DFT results

(110)-oriented IrRuTaMg surface in F$\bar{4}$3m, #216, t$_{film}$ = 11.0 Å | HISS | E$_{vac}$ − E$_{F}$ 4.42 eV
ordered TiS$_{0.5}$Te$_{1.5}$ in Pm, #6 | HSE06+D3(BJ) | electronic DOS in a window of about ±0.2 eV centered on the Fermi energy 0.208 states/eV per atom
YSrSe$_{2}$F in P4/nmm, #129 | mBEEF | computed energy band gap 0.38 eV
TaZr$_{2}$Si$_{2}$ in P4/mbm, #127 | r2SCAN+SOC | electronic DOS in a window of about ±0.2 eV centered on the Fermi energy 0.392 states/eV per atom
TiCo3 in R-3m | GGA-PBEsol | total magnetic moment per atom 0.68 μB/atom
SnHf$_{2}$SSe$_{5}$ in Cm, #8, phosphorus incorporated on the selenium sublattice (PSe) (site 3 of 3), site fraction 1/30 | r2SCAN+D3(BJ) | lattice parameter a 6.534 Å | lattice constant b 11.24 Å | lattice parameter c 6.192 Å | ⟨d$_{NN}$⟩ (dopant site, 3-fold coordination) 2.556 Å | ΔV$_{atom}$/V$_{atom}$ -0.940 %
(11$\bar{2}$0)-oriented ordered ScAs$_{0.5}$Sb$_{0.5}$ surface in R$\bar{3}$m, #166, t$_{film}$ = 3.9 Å | HSEsol (remark: doubtful: this k-mesh is coarse for a metal) | valence band maximum below the vacuum level 5.05 eV
Ca$_{2}$GeS$_{4}$ in Fddd, #70 | GGA-PBEsol | directional harmonic mean hole mass ⟨1/m$_{h}$*⟩⁻¹ 0.842 mₑ | Hill-averaged shear modulus G$_{H}$ 19.05 GPa | Hill Young's modulus E$_{H}$ 50.64 GPa | VRH Poisson's ratio 0.329 | speed of sound (longitudinal, polycrystalline) 5.221 km s⁻¹
HfNbAu in P4/nmm | SevenNet-0 (machine-learned potential) | volume 19.1 Å³/atom
ordered CdSn$_{0.5}$Si$_{0.5}$As$_{2}$ in I$\bar{4}$, #82, tantalum incorporated on the tin sublattice (TaSn), site fraction 1/4 | HSE | computed energy of the lowest unoccupied state relative to the highest occupied state 0.606 eV | net spin magnetisation per cell 1 Bohr magnetons | largest atomic spin magnetic moment 0.649 Bohr magnetons
RhIrMnHf in F$\bar{4}$3m, #216, neutral hafnium-on-rhodium antisite (HfRh), 32-site supercell, all Δμ = 0 relative to the elemental phases | GGA-PBEsol | energy of formation 1.66 eV
CaMgLa2 in P4mm, (110) surface, 10.4 Å film | GGA-PBEsol | E$_{vac}$ − E$_{F}$ 2.95 eV